| Crystal | Space group | Case | experiment | Functional | Remark | Result |
|---|---|---|---|---|---|---|
| indium bismuth sulfide InBiS2 | C2/c | - | - | MACE-MPA-0 (machine-learned potential) | - | atomic volume 26 Å³ per atom |
| Ge2H7N3O2 | P-1 | - | - | r2SCAN+D3(BJ) | - | atomic volume 11 Å³ per atom |
| cesium iron fluoride Cs2FeF5 | P4/mmm | lattice parameters set to Rb2FeF5 values | - | B1WC | - | computed electronic band gap 3.9 eV |
| K2PbAs2 | Ibam | - | - | DFT (PBEsol) | - | atomic volume 35 Å³ per atom |
| C14H16Cl2N2O6 | P-1 | - | - | HSE06+D3(BJ) | doubtful | directionally averaged hole effective mass (harmonic mean) 5.258 m0 |
| BaIrF6 | R-3m | +1.5% uniaxial strain along [11-20] | - | DFT (r2SCAN) | doubtful | strain energy E_s 0.397 meV per atom |
| Nb-Ni-Rh-Al compound NbNi2Rh3Al2 | P3m1 | - | - | PET-OMat-S (machine-learned potential) | - | atomic volume 14 Å³ per atom |
| Re2Ir3Zn | P4/mmm | - | - | DFT (PBEsol) | - | atomic volume 14 Å³ per atom |
| C5H4F2OS2 | C2/c | - | - | HSE06+D3 | - | computed electronic band gap 4.5 eV |
| Al4NP2Sb | Pmm2 | lattice parameters set to Ga4NP2Sb values | - | DFT (r2SCAN) | - | average DOS within approximately ±0.2 eV of the Fermi level 0.079 states/eV per atom |
| Au-Ni-Sn compound Au2NiSn | P4/mmm | - | - | GAM | - | Θ_D (elastic) 212.8 K |
| YTaO4 | P-4m2 | at 5 GPa | - | DFT (PBEsol) | - | lowest optical phonon frequency at Γ (imaginary shown as negative) -147.4 cm^-1 |
| Fe-Ir compound FeIr3 | P6_3/mmc | lattice parameters set to WIr3 values | - | hybrid DFT (HSE06) | - | average DOS within approximately ±0.2 eV of the Fermi level 0.624 states/eV per atom; degree of spin polarisation around E_F 7.38 %; largest atomic spin magnetic moment 3.623 μ_B |
| In-Sc-Pt-Ga compound InScPt2Ga2 | P-3m1 | external pressure of 7.5 GPa | - | DFT-LDA | - | average DOS within approximately ±0.2 eV of the Fermi level 0.433 states/eV per atom |
| C10H14O4Pt | P-1 | external pressure of 2 GPa | - | r2SCAN+D3(BJ) | - | computed direct gap E_g,dir 2.580 eV |
| titanium manganese arsenide TiMnAs | P-62m | two-up, one-down spin sequence | - | DFT-LDA | - | net magnetic moment μ 0.1 μB per atom |
| hafnium zirconium palladium sulfide HfZrPdS6 | P1 | +2% (010) biaxial strain, out-of-plane dimension fixed | - | HSEsol | - | computed direct gap E_g,dir 1.716 eV |
| manganese aluminum boride MnAl2B2 | P4/mbm | - | - | DFT (r2SCAN) | - | ΔE_f -0.1 eV atom⁻¹ |
| BaCu2S2 | I4/mmm | +3.6% shear strain between [001] and [100] | unstrained BaCu2S2 (phase not stated): band gap = 2.3 eV | DFT (PBEsol) | - | computed electronic band gap 0.4 eV |
| dry ice (CO2) | - | - | bulk modulus = 6.1 GPa (I) | rVV10 | - | incompressibility 11 GPa |
| Pd5S5O3 | Cm | - | - | MS1 | - | average DOS within approximately ±0.4 eV of the Fermi level 0.389 states/eV per atom |
| europium lanthanum palladium arsenide EuLaPd2As2 | P-3m1 | - | - | DFT (PBEsol) | - | ΔE_f -1.2 eV atom⁻¹ |
| Mg-Pd-Cd compound Mg4Pd3Cd | R-3m | - | - | optB88-vdW | - | atomic volume 17 Å³ per atom |
| ordered GaTe0.5Se0.5 | P-3m1 | - | - | vdW-DF-cx | - | ΔE_f -0.4 eV atom⁻¹ |